Simulation summary

amorphous SiO2 with 4.1 OH per nm², tricarbonyl(trimethylenemethane)ruthenium adsorbed on a full inhibitor layer of benzotriazole (bound by benzotriazole + OH* → C6H4N3* + H2O; 2.1 per nm²), 1.45 nm² cell
functional: optB88-vdW//r²SCAN+rVV10
remark: not checked against measurements; one patch of a glass that a learned potential made; the slab has a lower form
molecular adsorption energy (negative if bound): -1.06 eV

interstitial O in amorphous InGaZnO4, at a site where it rests at charge 0 as a peroxide ion, with O bonded to Ga at 1.94 Å, Ga at 2.32 Å, and O bonded to Ga at 1.89 Å, Zn at 2.27 Å, Zn at 2.36 Å, Fermi level at the conduction band minimum, against ½O2
functional: HISS
remark: a learned potential made the glass; not checked against measurements, and a related check on crystals missed; one site in one model
formation energy (charge 0): 1.04 eV
formation energy (charge -2): -2.01 eV

alumina (#167), corundum-type structure, in biaxial tension in (0001), equal strains in the plane, free along its normal
functional: DFT-PBEsol
remark: not checked against measurements; in r2SCAN an instability sets in before the peak
ideal biaxial strength (first peak of the true stress): 51.7 GPa
engineering biaxial strain at the peak stress: 18 %

Ru(Me-amd)(CO) adsorbed on Ru(10-11), Me-amd: N,N'-dimethylacetamidinate
functional: rev-vdW-DF2
remark: close to its periodic image, so may depend on the cell's size
shortest bond from adsorbate Ru to surface Ru: 2.49 Å
shortest bond from adsorbate N to surface Ru: 2.04 Å
shortest bond from adsorbate C to surface Ru: 2.16 Å
shortest bond from adsorbate O to surface Ru: 2.27 Å
Ru-N bond length within the adsorbate: 2.08 Å
longest C-N bond length within the adsorbate: 1.49 Å

a-HfO2 surface, no adsorbates, reaction Hf(HCOO)2* + HCOOH(g) → Hf(HCOO)3* + H* (on O) at a top Hf atom (originally bonded to 5 O), 1.19 nm² cell
functional: RPBE//r²SCAN+rVV10
remark: not checked against measurements; a state may be metastable; one patch of a glass that a learned potential made
reaction energy of the ligand's uptake: -0.21 eV

otherwise H-terminated Si(110), reaction SiH2Cl* + H* → SiH2* + HCl(g) (elimination from an adsorbed fragment; the group's Cl leaves with the other site's H, and its Si atom bonds to that site) at two bonded surface atoms (Si-SiH2Cl and Si-H), 1.25 nm² cell
functional: ωB97M-V//r²SCAN+rVV10
remark: not checked against measurements; a lower path may exist
activation barrier: 3.22 eV
reverse barrier (from the adsorbed products): 0.75 eV

Ga2O3 in the amorphous state, Ga atom (bonded to 4 O; 2.58 Å from the defect) at interstitial H (charge -1; as a hydroxyl; nearest metals Ga at 2.3 Å, Ga at 2.5 Å, Ga at 2.6 Å, Ga at 2.9 Å and Ga at 3.2 Å)
functional: DFT (r2SCAN)
remark: not checked against measurements; a learned potential made the glass; metals trap two of the electrons, and in HSE06 such forms are almost never as stable as charge +1; includes a lasting rearrangement of the glass; without the cell's charged background, about 0.2 eV higher per unit of positive charge; with the core hole its sign may differ
initial-state Ga 1s binding-energy shift (relative to its element's mean in the defect-free film): 0.50 eV
initial-state Ga 1s binding-energy shift (relative to the same atom without the defect): 0.29 eV